NaGaO₂ (sodium metagallate) (space group I4̄2d) was studied in r²SCAN, where its electron effective mass equals 0.37 m_e.
barium magnesium uranium oxide (Ba₂MgUO₆) (space group Fm3̄m) was studied in HSE, where its calculated least direct gap equals 3.95 eV.